DFT results

NiZrSi(001) (space group I4/mmm), 12.9 Å film by r2SCAN -> D(E) averaged from about 0.2 eV below to about 0.2 eV above EF 0.545 states/eV per atom
Pt₃Fe (space group P4/mmm), chromium dopant on an iron site (CrFe), 1 in 8 by r2SCAN (remark: doubtful: it includes the strain energy of another functional's geometry) -> substitution energy E_sub -0.09 eV
CdTlAsBr₆ (space group P312) by r2SCAN+SOC (remark: doubtful: it includes the strain energy of another functional's geometry) -> heat of formation -0.86 eV per atom
AgYOSe(112̄0) (space group R3̄m), 7.9 Å film by HSE06 -> E_vac − E_VBM 5.60 eV
Pd₆FeW (space group P4/mmm), neutral tungsten vacancy defect (VW), 32-atom cell by HSE12s -> D(E) averaged from about 0.4 eV below to about 0.4 eV above EF 0.290 states/eV per atom, spin polarisation in the vicinity of the Fermi level -12.17 %, total spin moment ms of the cell 17.91 μ_B, largest atomic spin magnetic moment 4.127 μ_B
NaCsPH (space group P3m1) by r2SCAN -> calculated minimum direct energy gap 1.636 eV
beta-tridymite SiO₂ (space group P6₃/mmc) by BEEF-vdW (remark: doubtful: it includes the strain energy of another functional's geometry) -> heat of formation -2.81 eV per atom [measured: SiO2 (alpha quartz, P3121): formation enthalpy -910.7 kJ/mol (single crystal, 298.15 K)]
CoIrSc₂(110) (space group Fm3̄m), 11.1 Å film by BEEF-vdW (remark: doubtful: it includes the strain energy of another functional's geometry) -> specific surface energy 1.88 J m⁻²
BiAsSe₃, neutral selenium vacancy defect (VSe) (next to 3 As) in a sheet, 45-atom cell by PBEsol -> height difference Δz between the highest and lowest atoms 6.899 Å, average displacement of first-nearest-neighbor atoms away from the defect site 0.250 Å, maximum host-atom displacement 0.345 Å
CoFeLa₂O₆ (space group R3̄) by PET-OMat-S (machine-learned potential) -> shear modulus (VRH average) 81.88 GPa, Young's modulus (Voigt–Reuss–Hill average) 209.2 GPa, highest zone-center phonon frequency of the computed cell 630.2 cm^-1, νH 0.278, longitudinal sound velocity vl (polycrystalline) 6.216 km/s, transverse wave speed cT in a polycrystalline solid 3.449 km/s
In₂AuPd (space group P3̄m1) by MACE-MPA-0 (machine-learned potential) -> V/N 22.1 Å^3/atom
AgBC₄N₄ (space group P4̄3m), platinum dopant on a boron site (PtB), 1 in 4 by PBEsol -> calculated largest energy gap near the Fermi level 3.470 eV, calculated ε(lowest unoccupied) − ε(highest occupied) 0.000 eV
ZnCsBr₃(001) (space group C2/m), 11.6 Å film by HSE12s -> E_vac − E_VBM 7.39 eV
Sn₃ZnMgO₈ (space group Cm), neutral tin vacancy defect (VSn) (site 2 of 2), 26-atom cell by r2SCAN+D3(BJ) -> total spin moment ms of the cell 4 μ_B, largest atomic spin magnetic moment 0.824 μ_B
Zr2Ni2Au (space group P4/mbm), Ti substituting for Zr, 1 in 12 by r2SCAN+SOC (remark: doubtful: it includes the strain energy of another functional's geometry) -> substitution energy E_sub 0.40 eV
Ni₄Fe₅Mn (space group Pmmm) by HSE06 -> net magnetization 2.23 μB/atom
ReBaF₆ (space group R3̄m) by PBEsol+SOC -> largest atomic spin magnetic moment 2.362 μ_B, magnitude of the largest atomic orbital magnetic moment 0.119 μ_B
SnAlAgTe₄ (space group I4̄), silicon dopant on an aluminum site (SiAl), 1 in 5 by r2SCAN -> calculated largest energy gap near the Fermi level 0.811 eV, calculated ε(lowest unoccupied) − ε(highest occupied) 0.000 eV
BiInCuCo(010) (space group Pmc2₁), 5.5 Å film by r2SCAN -> D(E) averaged from about 0.2 eV below to about 0.2 eV above EF 0.509 states/eV per atom, largest atomic spin magnetic moment 1.298 μ_B
ScSbSe2Te (space group Cm) by r2SCAN+D3(BJ) -> V/N 27.5 Å^3/atom
Sn₂GaTi₆ (space group P31m), neutral hydrogen interstitial (Hᵢ), 27-atom cell by SCAN+rVV10 -> D(E) averaged from about 0.4 eV below to about 0.4 eV above EF 0.784 states/eV per atom
Ti2SnPtS8 (space group P3m1), neutral Sn-on-S antisite (site 5 of 8), 36-atom cell by r2SCAN+rVV10 -> average displacement of first-nearest-neighbor atoms away from the defect site 0.098 Å, maximum host-atom displacement 0.625 Å
Zn₆Au₃La₂ (space group P31m), neutral lanthanum vacancy defect (VLa), 33-atom cell by HSE06 -> D(E) averaged from about 0.4 eV below to about 0.4 eV above EF 0.466 states/eV per atom
AgTi₃ (space group P4/nmm), gold dopant on a silver site (AuAg), 1 in 8 by HSE06 -> D(E) averaged from about 0.4 eV below to about 0.4 eV above EF 0.776 states/eV per atom
Mo₆C₂AsP (space group Amm2) by HISS -> V/N 12.8 Å^3/atom
Ag6GeSO8 (space group I41/amd), Mg substituting for Ag (4-fold site), 1 in 12 by mBEEF -> calculated largest energy gap near the Fermi level 0.346 eV, calculated ε(lowest unoccupied) − ε(highest occupied) 0.000 eV
InAl3Sb4 (space group R3m) by LDA -> calculated minimum direct energy gap 0.723 eV
ZrTi2N (space group Cmmm) by r2SCAN -> lattice constant a 4.664 Å, cell parameter along the b axis 8.495 Å, unit cell dimension c 3.057 Å
Cu₂Sr₃O₅(010) (space group Immm), 5.9 Å film by MACE-MPA-0 (machine-learned potential) -> specific surface energy 0.98 J m⁻²
CuAgMnSiS4 (space group I-4) by r2SCAN -> heat of formation -0.69 eV per atom
Sr4SbAsBr2 (space group I-4m2) by r2SCAN -> transverse wave speed cT in a polycrystalline solid 2.092 km/s, elastic Debye temperature θD 211.3 K
β-V₂Mg₂O₇ by revM11 -> calculated largest energy gap near the Fermi level 10.02 eV, calculated ε(lowest unoccupied) − ε(highest occupied) 10.02 eV